First-principles data

orthorhombic Au3Cu4 [Imm2] (under biaxial strain of +2% in the (001) plane, other dimensions fixed) was studied in PET-OMAD-S (machine-learned potential), where its E_strained − E_unstrained equals 10.60 meV per atom and its average in-plane stress (tensile positive) equals 5.816 GPa. Within MACE-MPA-0 (machine-learned potential), In2O3 [P3121] (+0.5% biaxial strain in the (11-20) plane) is found to have an E_strained − E_unstrained of 0.457 meV per atom and an average in-plane stress (tensile positive) of 1.138 GPa. SnSi7Ge8 [Cm] (-1.2% biaxial strain in the (100) plane) was studied in GFN1-xTB (tight binding), where its E_strained − E_unstrained equals 3.317 meV per atom and its average in-plane stress (tensile positive) equals -1.898 GPa. Within PBE, monoclinic HfNiGeSi [Pm] (under biaxial strain of -2.4% in the (001) plane) (remark: doubtful) is found to have an E_strained − E_unstrained of 9.990 meV per atom. tetragonal Rb2FBr [P4/mbm] (-0.5% [100] uniaxial strain) was studied in WC, where its E_strained − E_unstrained equals 0.064 meV per atom and its uniaxial stress (+ tensile, − compressive) equals -0.148 GPa. monoclinic Pb3Zr2TiO9 [Pm] (under biaxial strain of +0.8% in the (010) plane) was studied in r2SCAN, where its E_strained − E_unstrained equals 0.950 meV per atom and its average in-plane stress (tensile positive) equals 1.583 GPa. A sheet of LaTe3 (-0.5% biaxial strain in its plane) was studied in PBE, where its E_strained − E_unstrained equals 0.517 meV per atom and its mean in-plane 2D stress (positive = tensile) equals -0.866 N/m. monoclinic Zr2Ti3N5 [C2/m] (+2% [001] uniaxial strain) was studied in PET-OMAD-S (machine-learned potential), where its E_strained − E_unstrained equals 3.529 meV per atom and its uniaxial stress (+ tensile, − compressive) equals 5.458 GPa. cubic KLaNbRuO6 [F-43m] (+1.5% [111] uniaxial strain) was studied in SevenNet-l3i5 (machine-learned potential), where its E_strained − E_unstrained equals -5.105 meV per atom and its uniaxial stress (+ tensile, − compressive) equals 0.002 GPa. beta-Cu2P2O7 (under biaxial strain of +0.5% in the (100) plane) was studied in CHGNet 0.3.0 (machine-learned potential) (remark: not the ground state), where its E_strained − E_unstrained equals 0.010 meV per atom and its average in-plane stress (tensile positive) equals 0.125 GPa. trigonal FeAl2F9 [P-3m1] (under biaxial strain of +2% in the (0001) plane) was studied in PET-OMat-S (machine-learned potential), where its E_strained − E_unstrained equals 5.002 meV per atom and its average in-plane stress (tensile positive) equals 3.071 GPa. Within MEAM (force field), orthorhombic MnFeNi2 [Pmmm] (under biaxial strain of +0.75% in the (010) plane) is found to have an E_strained − E_unstrained of 0.825 meV per atom and an average in-plane stress (tensile positive) of 1.511 GPa.